Calculated properties

formula & symmetry & case & functional & remark & calculated band gap [eV] & lab value \\
\hline
FeMoTi & #74 & - & DFT (LDA) & - & 0.00 & - \\
K2Se4TaTl & #121 & -3.6% biaxial strain parallel to (001) & DFT-HSE06 & - & 2.82 & - \\
AlGa3TiO8 & Cm & - & DFT-HSE06 & - & 4.27 & - \\
AgAlZr & #107 & - & DFT-PBEsol & - & 0.00 & - \\
Ba2In3Mg & #8 & +0.75% biaxial strain parallel to (001) & r2SCAN+SOC & - & 0.00 & - \\
In4TeSe2S & Cm & - & HSE06+D3(BJ) & - & 1.12 & - \\
Ga2Al3P4As & Imm2 & at 8 GPa & r2SCAN+rVV10 & - & 1.63 & - \\
quartz-type GeO2 & - & - & DFT-HSE06 & - & 5.46 & band gap 6.6 eV (hexagonal, quartz type) \\
CoNiS2 & #115 & - & DFT-HSE06 & not the ground state & 0.00 & - \\
CrGe & #198 & +0.5% biaxial strain parallel to (001) & HISS & - & 0.00 & - \\
Fr2NbSeCl5 & I4mm & -3% uniaxial strain along [001] & DFT-HSE06 & - & 2.64 & - \\
BMgN2Na & #119 & - & HSEsol & - & 2.92 & - \\
Ag2S3SeSiZn & #8 & - & DFT-r2SCAN & - & 1.37 & - \\
Au4BaPd2 & #139 & - & DFT-r2SCAN & - & 0.00 & - \\
ordered Na0.8K0.2I & #71 & - & GW (G0W0@r2SCAN) & - & 5.92 & - \\
CuIrTi4 & #123 & - & PBEsol+SOC & - & 0.00 & - \\